Computed values

- bulk GaAs (F-43m) in which 1.56% of the gallium sites are occupied by germanium (impurity density 3.4×10²⁰ cm⁻³), periodic neutral impurities, r2SCAN lattice of the undoped host, spin-orbit coupling neglected: LAK on r2SCAN geometries (remark: not checked against measurements; the sampled k-points may miss some valleys) E_F relative to the CB edge (undoped host, equal number of excess electrons, jellium countercharge) 0.479 eV
- 3C-SiC (F-43m) with Bi on 3.7% of the Si sites (1.8×10²¹ cm⁻³), periodic array of neutral dopants, at the undoped r2SCAN lattice, no spin-orbit coupling: HSE06 on r2SCAN geometries (remark: not checked against measurements) E_F − E_C (rigid-band approximation, undoped host at the same electron concentration) 0.728 eV, D(E_F) for rigid bands of the pure host at matched electron density 4.2e+21 per eV per cm³
- GaAs (F-43m) with Ge on 3.12% of the Ga sites (6.9×10²⁰ cm⁻³), periodic array of neutral dopants, at the undoped r2SCAN lattice, no spin-orbit coupling: HSE06 on r2SCAN geometries (remark: not checked against measurements; the sampled k-points may miss some valleys) E_F relative to the CB edge (undoped host, equal number of excess electrons, jellium countercharge) 0.732 eV
- ZnO (P63mc) with F on 2.78% of the O sites (1.2×10²¹ cm⁻³), periodic array of neutral dopants, at the undoped r2SCAN lattice, no spin-orbit coupling: TASK on r2SCAN geometries (remark: not checked against measurements) electron Fermi energy referenced to the conduction band edge 1.132 eV
- bulk InAs (F-43m) in which 3.7% of the indium sites are occupied by germanium (impurity density 6.6×10²⁰ cm⁻³), non-SOC calculation, ordered array of charge-neutral dopants, undoped r2SCAN+rVV10 cell parameters: HSE06 on r2SCAN geometries (remark: not checked against measurements; the sampled k-points may miss some valleys) E_F relative to the CB edge (undoped host, equal number of excess electrons, jellium countercharge) 1.402 eV
- Si3Ge (P-4m2) with Te on 2.08% of the Ge sites (2.5×10²⁰ cm⁻³), ordered alloy, periodic array of neutral dopants, at the undoped r2SCAN lattice, no spin-orbit coupling: r2SCAN (remark: not checked against measurements; the sampled k-points may miss some valleys) E_F relative to the CB edge (undoped host, equal number of excess electrons, jellium countercharge) 0.335 eV
- bulk InP (F-43m) in which 3.12% of the phosphorus sites are occupied by selenium (impurity density 6.1×10²⁰ cm⁻³), non-SOC calculation, ordered array of charge-neutral dopants, undoped r2SCAN+rVV10 cell parameters: HSE06 on r2SCAN geometries (remark: not checked against measurements; the sampled k-points may miss some valleys) electron Fermi energy referenced to the conduction band edge 1.012 eV
- P6_3mc GaN with a substitutional Se_N concentration of 9.2×10²⁰ cm⁻³ (2.08% of N sites), periodic neutral impurities, r2SCAN lattice of the undoped host, spin-orbit coupling neglected: LAK on r2SCAN geometries (remark: not checked against measurements) E_F relative to the CB edge (undoped host, equal number of excess electrons, jellium countercharge) 1.137 eV
- GaN:Ge (P63mc, [Ge] = 2.7×10²¹ cm⁻³, 6.25% of Ga sites), periodic neutral impurities, r2SCAN lattice of the undoped host, spin-orbit coupling neglected: TASK on r2SCAN geometries (remark: not checked against measurements) E_F − E_C (rigid-band approximation, undoped host at the same electron concentration) 1.897 eV, D(E_F) for rigid bands of the pure host at matched electron density 3.5e+21 per eV per cm³
- ZnO:Hf (P63mc, [Hf] = 2.6×10²¹ cm⁻³, 6.25% of Zn sites), periodic neutral impurities, r2SCAN lattice of the undoped host, spin-orbit coupling neglected: r2SCAN (remark: not checked against measurements) electron Fermi energy referenced to the conduction band edge 2.329 eV
- 3C-SiC crystal (F-43m) with 3.0×10²¹ phosphorus atoms per cubic centimeter incorporated on 6.25% of its carbon sites, periodic neutral impurities, r2SCAN lattice of the undoped host, spin-orbit coupling neglected: r2SCAN (remark: not checked against measurements; the Fermi level is uncertain) electron Fermi energy referenced to the conduction band edge 0.884 eV
- 4H-SiC (P63mc) with As on 1.56% of the Si sites (7.6×10²⁰ cm⁻³), periodic array of neutral dopants, site beside 4 C (quasi-cubic), at the undoped r2SCAN lattice, site symmetry 3m, no spin-orbit coupling: r2SCAN (remark: not checked against measurements; another form is close in energy, and other methods may prefer it) E_F relative to the CB edge (undoped host, equal number of excess electrons, jellium countercharge) 0.290 eV